{"formula": "NaLiSnWN4", "sg": "I-4, no. 82", "xc": "r2SCAN+rVV10", "theoretical density [g/cm^3]": 5.85, "ΔE vs. competing phases [meV atom⁻¹]": 107, "cohesive energy [eV per atom]": 4.65}
{"formula": "Co32Si15B", "sg": "Cm, no. 8", "xc": "r2SCAN meta-GGA", "largest atomic magnetic moment [μB]": 1.54, "volume magnetization μ0M [T]": 0.60, "spin polarization ratio at the Fermi energy (absolute value) [%]": 34, "magnetic energy difference ΔE = E_other − EFM (lowest-energy other order) [meV per magnetic atom]": 14}
{"formula": "LiZnSnSbO6", "sg": "R3, no. 146", "xc": "r2SCAN+rVV10", "bulk modulus B0 [GPa]": 134}
{"formula": "TlInCl2(211) surface", "sg": "P4mm, no. 99", "xc": "r2SCAN+rVV10", "remark": "perhaps lowered by a distortion", "γ_surf [J/m2]": 0.27}
{"formula": "Pd3Pb3Bi4(113) surface", "sg": "P4/m, no. 83", "xc": "r2SCAN meta-GGA", "γ_surf [J/m2]": 0.49}
{"formula": "Ge23WN32", "sg": "R-3m, no. 166", "xc": "r2SCAN meta-GGA", "calculated electronic band gap [eV]": 0.41}
{"formula": "Ba4IrO7", "sg": "P-1, no. 2", "xc": "HSE06 hybrid DFT", "calculated smallest direct gap [eV]": 2.21}
{"formula": "BaNd2Sc2O7", "sg": "P42/mnm", "xc": "r2SCAN meta-GGA", "shallow-donor binding energy in the hydrogenic effective-mass approximation [meV]": 68.2, "donor Bohr radius [Å]": 4.8, "effective static dielectric constant seen by a point charge": 20.7}
{"formula": "W4Mo4Re3Si22", "sg": "Cm, no. 8", "case": "H interstitial", "xc": "r2SCAN meta-GGA", "binding energy for single-H insertion [eV]": -1.91, "change in cell volume induced by one extra hydrogen atom [Å3]": 3.7, "H-induced change in net cell magnetic moment (one atom added) [μB]": 0.00}
{"formula": "K3Cu3P2", "sg": "R-3m, no. 166", "xc": "r2SCAN+rVV10", "net spin moment [μB/atom]": 0.00}
{"formula": "chalcopyrite BeSiAs2", "xc": "r2SCAN+rVV10", "net spin moment [μB/atom]": 0.00}
{"formula": "ordered BeSn0.5Si0.5As2", "sg": "Pc, no. 7", "xc": "r2SCAN+rVV10", "bulk modulus B0 [GPa]": 76}